Calculated properties

ThSiO4 (space group I41/amd) | r²SCAN+rVV10 | density ρ: 6.70 g/cm³ | formation energy ΔE_cp relative to the most competing phases: -17 meV atom⁻¹ | atomization energy per atom: 7.43 eV atom⁻¹; vs lab value: density = 6.7 g/cm³ (thorite)
Ti3Sn2O10 (space group Cmm2) | DFT (r2SCAN) | density ρ: 5.40 g/cm³ | formation energy ΔE_cp relative to the most competing phases: 36 meV atom⁻¹ | atomization energy per atom: 5.95 eV atom⁻¹
RbBaMn4As4 (space group P4/mmm) | DFT (r2SCAN) | density ρ: 5.13 g/cm³ | formation energy ΔE_cp relative to the most competing phases: 6 meV atom⁻¹ | atomization energy per atom: 3.52 eV atom⁻¹ | DOS at E_F: 0.50 per eV per atom
AcMn2O6 (space group P-31m) | DFT (r2SCAN) | density ρ: 6.34 g/cm³ | formation energy ΔE_cp relative to the most competing phases: 31 meV atom⁻¹ | atomization energy per atom: 5.43 eV atom⁻¹ | DOS at E_F: 0.44 per eV per atom
MnGe2Te4 (space group R-3m) | DFT (r2SCAN) | density ρ: 6.02 g/cm³ | formation energy ΔE_cp relative to the most competing phases: 13 meV atom⁻¹ | atomization energy per atom: 3.07 eV atom⁻¹ | DOS at E_F: 0.33 per eV per atom
ScNi2Ge (space group Pnma) | DFT (r2SCAN) | density ρ: 6.86 g/cm³ | formation energy ΔE_cp relative to the most competing phases: 41 meV atom⁻¹ | atomization energy per atom: 4.91 eV atom⁻¹ | DOS at E_F: 0.39 per eV per atom
cubic lead(II) titanate | DFT (r2SCAN) | density ρ: 8.26 g/cm³ | formation energy ΔE_cp relative to the most competing phases: 30 meV atom⁻¹ | atomization energy per atom: 5.72 eV atom⁻¹; vs lab value: PbTiO3 (P4mm): density = 7.96 g/cm³
Ca2TiSnSi2O10 (space group P-1) | DFT (r2SCAN) | density ρ: 4.05 g/cm³ | formation energy ΔE_cp relative to the most competing phases: 1 meV atom⁻¹ | atomization energy per atom: 6.15 eV atom⁻¹
YAl3Ge3 (space group R-3) | DFT (r2SCAN) | density ρ: 4.20 g/cm³ | formation energy ΔE_cp relative to the most competing phases: -5 meV atom⁻¹ | atomization energy per atom: 4.14 eV atom⁻¹ | DOS at E_F: 0.11 per eV per atom
GaSb2Te (space group P4/mmm) | r²SCAN+rVV10 | density ρ: 6.71 g/cm³ | formation energy ΔE_cp relative to the most competing phases: 163 meV atom⁻¹ | atomization energy per atom: 2.83 eV atom⁻¹ | DOS at E_F: 0.52 per eV per atom
chalcopyrite copper aluminium disulphide | DFT (r2SCAN) | density ρ: 3.50 g/cm³ | formation energy ΔE_cp relative to the most competing phases: -62 meV atom⁻¹ | atomization energy per atom: 4.32 eV atom⁻¹; vs lab value: density = 3.47 g/cm³ (chalcopyrite)
Zr3Al2N (space group P4_132), treated as non-magnetic | DFT (r2SCAN) | density ρ: 5.64 g/cm³ | atomization energy per atom: 5.81 eV atom⁻¹ | DOS at E_F: 0.775 per eV per atom
Li2SrGeS4 (space group I-42m) | DFT (r2SCAN) | density ρ: 2.98 g/cm³ | formation energy ΔE_cp relative to the most competing phases: -40 meV atom⁻¹ | atomization energy per atom: 4.02 eV atom⁻¹; vs lab value: density = 3.027 g/cm³ (tetragonal, calculated from X-ray cell)
Cr3BO6 (space group Pnma) | DFT (r2SCAN) | density ρ: 4.77 g/cm³ | formation energy ΔE_cp relative to the most competing phases: 20 meV atom⁻¹ | atomization energy per atom: 5.83 eV atom⁻¹
Sr2SiS4 (space group P2_1/m) | r²SCAN+rVV10 | density ρ: 3.26 g/cm³ | formation energy ΔE_cp relative to the most competing phases: -65 meV atom⁻¹ | atomization energy per atom: 4.84 eV atom⁻¹; vs lab value: density = 3.18 g/cm³ (monoclinic, direct density measurement)
La4O4Se2S (space group Amm2) | DFT (r2SCAN) | density ρ: 5.90 g/cm³ | formation energy ΔE_cp relative to the most competing phases: 2 meV atom⁻¹ | atomization energy per atom: 6.33 eV atom⁻¹
Rb2S (dirubidium sulfide) (space group Pnma) | rev-vdW-DF2 | density ρ: 3.27 g/cm³ | formation energy ΔE_cp relative to the most competing phases: -369 meV atom⁻¹; vs lab value: Rb2S (Fm-3m): density = 2.9 g/cm³
WSi (space group P2_13) | DFT (r2SCAN) | density ρ: 12.26 g/cm³ | formation energy ΔE_cp relative to the most competing phases: 78 meV atom⁻¹ | atomization energy per atom: 6.48 eV atom⁻¹ | DOS at E_F: 0.52 per eV per atom
fluorite-type CoSi2 (space group Fm-3m) | DFT (r2SCAN) | density ρ: 5.09 g/cm³ | formation energy ΔE_cp relative to the most competing phases: -82 meV atom⁻¹ | atomization energy per atom: 5.09 eV atom⁻¹ | DOS at E_F: 0.32 per eV per atom; vs lab value: density = 4.9 g/cm³ (300 K), cohesive energy = 341.1 kcal/mol (latent heat of sublimation)
Cu2SiS3 (space group P2_1/c) | DFT (r2SCAN) | density ρ: 3.79 g/cm³ | formation energy ΔE_cp relative to the most competing phases: 44 meV atom⁻¹ | atomization energy per atom: 4.07 eV atom⁻¹; vs lab value: Cu2SiS3 (wurtzite, P63mc): density = 3.81 g/cm³ (300 K, high-temperature allotrope)
BiScSe (space group Pnma) | DFT (r2SCAN) | density ρ: 7.05 g/cm³ | formation energy ΔE_cp relative to the most competing phases: 169 meV atom⁻¹ | atomization energy per atom: 4.07 eV atom⁻¹
HgZn2S3 (space group Cc) | DFT (r2SCAN) | density ρ: 5.51 g/cm³ | formation energy ΔE_cp relative to the most competing phases: 19 meV atom⁻¹ | atomization energy per atom: 2.76 eV atom⁻¹
Zn2Sn2AsP3 (space group C2) | DFT (r2SCAN) | density ρ: 4.79 g/cm³ | formation energy ΔE_cp relative to the most competing phases: 3 meV atom⁻¹ | atomization energy per atom: 3.08 eV atom⁻¹
HfGeO4 (hafnium germanate) (space group I4_1/amd) | r²SCAN+rVV10 | density ρ: 7.57 g/cm³ | formation energy ΔE_cp relative to the most competing phases: 37 meV atom⁻¹ | atomization energy per atom: 6.56 eV atom⁻¹
Ta4Ru (space group R-3m) | DFT (r2SCAN) | density ρ: 16.17 g/cm³ | formation energy ΔE_cp relative to the most competing phases: 34 meV atom⁻¹ | atomization energy per atom: 7.85 eV atom⁻¹ | DOS at E_F: 0.53 per eV per atom
W3NiB3 (space group Cmcm) | DFT (r2SCAN) | density ρ: 14.85 g/cm³ | formation energy ΔE_cp relative to the most competing phases: -8 meV atom⁻¹ | atomization energy per atom: 7.17 eV atom⁻¹ | DOS at E_F: 0.28 per eV per atom
SrCu2O4 (space group I4_1/amd) | r²SCAN+U | density ρ: 4.70 g/cm³ | formation energy ΔE_cp relative to the most competing phases: 117 meV atom⁻¹
TiP-type zirconium monoarsenide (space group P6_3/mmc) | DFT (r2SCAN) | density ρ: 6.73 g/cm³ | formation energy ΔE_cp relative to the most competing phases: -221 meV atom⁻¹ | atomization energy per atom: 5.61 eV atom⁻¹ | DOS at E_F: 0.34 per eV per atom
HgZn2Se3 (space group Imm2) | r²SCAN+rVV10 | density ρ: 6.45 g/cm³ | formation energy ΔE_cp relative to the most competing phases: 15 meV atom⁻¹ | atomization energy per atom: 2.66 eV atom⁻¹
pyrite-type rhodium(IV) oxide | DFT (r2SCAN) | density ρ: 7.89 g/cm³ | formation energy ΔE_cp relative to the most competing phases: 56 meV atom⁻¹ | atomization energy per atom: 4.61 eV atom⁻¹ | DOS at E_F: 0.33 per eV per atom; vs lab value: RhO2 (tetragonal, P42/mnm): density = 7.2 g/cm³ (298 K)
Li6TlSn3 (space group P2_1/m) | DFT (r2SCAN) | density ρ: 5.06 g/cm³ | formation energy ΔE_cp relative to the most competing phases: 26 meV atom⁻¹ | atomization energy per atom: 2.47 eV atom⁻¹ | DOS at E_F: 0.23 per eV per atom
Y2TiO5 (space group Pnma) | DFT (r2SCAN) | density ρ: 5.74 g/cm³ | formation energy ΔE_cp relative to the most competing phases: 100 meV atom⁻¹ | atomization energy per atom: 7.03 eV atom⁻¹